Simulation summary

Compound & Space group & Case & Functional & Remark & Result \\
\hline
Ni2Si & #62 & interstitial cobalt diffusion, axes b < a < c & DFT (r2SCAN) & - & Bader charge of Co (in the lowest state) 0.01 e; magnetic moment of Co (in the lowest state) 0.91 μB; relaxation volume (in the lowest state) 17.7 Å³; shortest Co-Si distance (in the lowest state) 2.33 Å; shortest Co-Ni distance (in the lowest state) 2.56 Å \\
amorphous indium zinc oxide with an atomic In:Zn ratio of 1:3 & - & O atom (bonded to 1 In and 3 Zn; 2.81 Å from the defect) at interstitial H (charge -1; as a hydroxyl; nearest metals In at 2.6 Å, Zn at 2.7 Å, In at 2.7 Å, Zn at 2.9 Å and Zn at 2.9 Å) & LAK on r²SCAN geometries & such values missed their lab check; a learned potential made the glass; it may ionize in a larger cell; metals trap two of the electrons, and in HSE06 such forms are almost never as stable as charge +1; includes a lasting rearrangement of the glass; the sign means little, as η is near 1 & quadrupole coupling C_Q of ¹⁷O -2.74 MHz \\
TaN & #187 & point defect Sn_i & DFT (r2SCAN) & not checked against measurements; it pushes an atom of N off its site & solution energy (against bulk Sn) 15.06 eV \\
alpha-Al2O3 & #167 & H_i-La_Al associate, charge 0, spin 1/2, about C1 symmetry, nucleus: Al with 6 O at 1.86 to 1.98 Å and 1 H at 1.90 Å, 1.9 Å from the atom with the most spin & DD-PBE0 on HSE06 geometries & this charge is never the stable one & quadrupole coupling eQVzz/h of ²⁷Al 2.30 MHz; net spin on the atom (in its Voronoi cell) 0.003 electrons \\
2H-MoS2 & - & point defect F_S, net spin 0 μB at charge +1 and 1 μB at charge 0 & hybrid DFT (HSE06) & the carrier changes its orbital on the way; such barriers missed their lab check, and real ones can be far lower & Marcus capture barrier (electron capture at charge +1) 0.13 eV; classical capture barrier from the configuration-coordinate curves (hole capture at charge 0) 0.01 eV; Marcus capture barrier (hole capture at charge 0) 0.01 eV \\
isolated Hf adatom on Al(111) & - & - & transition-state theory on RPBE with r²SCAN+rVV10's prefactor & the same calculation in r2SCAN+rVV10 missed its lab check on barriers; only a scale, as the barrier is under 3 kT & rate per path of hopping in the easiest direction (25 °C) 9.7e+10 s⁻¹; rate per path of hopping in the easiest direction (100 °C) 1.6e+11 s⁻¹; rate per path of hopping in the easiest direction (250 °C) 2.8e+11 s⁻¹; rate per path of hopping in the easiest direction (400 °C) 3.9e+11 s⁻¹ \\
reaction Ni(tmeda)* → Ni(CH3N(CH2)CH2CH2N(CH3)CH3)* + H* on Ni2Al3(10-11) & - & tmeda: tetramethylethylenediamine & non-spin-polarized r²SCAN+rVV10//rev-vdW-DF2 in VASP & the same calculation in rev-vdW-DF2 missed its lab check; these minima needn't be the lowest & forward barrier from the local minimum just before the transition state 1.468 eV; reverse barrier from the local minimum just after the transition state 1.602 eV \\
initially clean Cu(111) surface with H at a coverage of 9.1 × 10¹⁴ cm⁻² & - & recoil ejection of CuH from the surface, kick along the outward normal to the group CuH as a whole with ligands that it shared with its neighbours, which has 9 Cu-Cu, 1 Cu-H and 2 H-Cu bonds to the surface and whose Cu lies 0.93 Å below the highest atom, 0.66 nm² cell at 0 K & DFT (r2SCAN) & - & mean length of its Cu-Cu bonds to the surface (before the kick) 2.54 Å; length of its Cu-H bond to the surface (before the kick) 1.74 Å; mean length of its H-Cu bonds to the surface (before the kick) 1.72 Å; Cu-H bond length within the group (before the kick) 1.73 Å; total Bader charge of the group (before the kick) -0.09 e; Bader charge of the kicked Cu (before the kick) 0.17 e \\
rhombohedral InGaZnO4 (R3m) with Mn substituting for 11.1% of the In (1.4×10²¹ dopants per cm³) & - & crystal with Ga and Zn in separate layers, periodic array of neutral dopants, at the undoped r2SCAN lattice, no spin-orbit coupling & HSE06 on r²SCAN geometries & not checked against measurements & theoretical mean energy of the majority-spin Mn d level in the gap (above the valence band edge) 0.71 eV; theoretical bottom of the majority-spin Mn d level in the gap (above the valence band edge) 0.69 eV; theoretical top of the majority-spin Mn d level in the gap (above the valence band edge) 0.73 eV; filling of the majority-spin Mn d level in the gap 100 %; share on Mn of the majority-spin Mn d level in the gap 39 % \\
HfZrO4 & Pc & W on Hf's site next to a vacancy of Hf, polar orthorhombic phase, Hf and Zr in alternate (001) planes, charge -1, spin 1/2, about C1 symmetry, nucleus: Zr with 7 O at 2.01 to 2.28 Å, 2.15 Å from the atom with the most spin & r²SCAN on HSE06 geometries & this charge is never the stable one; the isotropic part lacks core polarization; in a test radical the isotropic part was over 25% off the all-electron value & axial ⁹¹Zr hyperfine coupling b (A∥ = a + 2b) -1.06 MHz \\
Ni(N,N'-diisopropylacetamidinate)2* → Ni(CH3CH(CH2)NC(CH3)NCH(CH3)CH3)(N,N'-diisopropylacetamidinate)* + H* on Al/Ni-terminated NiAl(110) precovered with 3.0 C2H5 per nm² & - & 1.64 nm² cell, iPr-amd: N,N'-diisopropylacetamidinate & r²SCAN+rVV10//rev-vdW-DF2 & the same calculation in rev-vdW-DF2 missed its lab check on clean surfaces' barriers; the surface itself rearranges; the clean surface was searched harder than the layer; it binds differently on the clean surface & energy of the transition state less that on the clean surface, both relative to the gas 1.60 eV \\
diffusion of the pair of substitutional Mg and a vacancy on Si sites along the (011) twin boundary in C54 TiSi2 & - & with a the shortest axis and c the longest & DFT (PBEsol) & not checked against measurements & migration barrier (along [100]) 1.67 eV; migration barrier (along [01-1]) 1.66 eV; migration barrier in the easiest direction minus the bulk's 0.52 eV; migration barrier in the easiest direction minus the bulk's, plus the segregation energy -0.34 eV \\
MoC & #187 & manganese diffusion by exchange with a vacancy, on Mo's site, paired with a vacancy of Mo & DFT (r2SCAN) & this method missed its lab check & activation energy of diffusion at a fixed vacancy concentration 2.66 eV \\
pristine p(2×2)-reconstructed Ge(100) with buckled dimers & - & N atom (bonded to 3 C, and to Ge of the surface) of intact adsorbed NMe3, coverage 0.78 per nm² & r²SCAN ΔSCF on r²SCAN+rVV10 geometries & not checked against measurements & core-level N 1s binding-energy shift (relative to N bonded to 3 C in gaseous NMe3) 0.86 eV; initial-state part of the N 1s shift (relative to N bonded to 3 C in gaseous NMe3) 3.41 eV; final-state (screening) part of the N 1s shift (relative to N bonded to 3 C in gaseous NMe3) -2.55 eV \\
formation of 2 NH2* from N2H4* on Ru(10-15) at a precoverage of 5.9 C2H5 nm⁻² & - & 1.35 nm² cell & RPBE//rev-vdW-DF2 & the layer has a lower arrangement that the search missed; the layer rearranges into a higher form than its reference, and a lower one may exist; the search may have missed a lower arrangement of the layer; the reactant is unbound in this method, so this means little & activation barrier from the adsorbed reactant 0.75 eV \\
reaction SiH4* → SiH3* + H* on Si-terminated tetragonal MoSi2(112) precovered with 3.6 (Cp) per nm² & - & 1.65 nm² cell & harmonic transition-state theory on r²SCAN+rVV10//rev-vdW-DF2 & the same calculation in rev-vdW-DF2 missed its lab check on clean surfaces' barriers; the barrier may be too high, as the path starts above the reactants' lowest state; the layer rearranges into a higher form than its reference, and a lower one may exist; the search may have missed a lower arrangement of the layer & log10 of the forward rate constant in s⁻¹ (200 °C) 0.4; log10 of the forward rate constant in s⁻¹ (300 °C) 2.2; log10 of the forward rate constant in s⁻¹ (400 °C) 3.5; log10 of the reaction probability per collision from the gas (300 °C, if the layer doesn't block it) -10.1 \\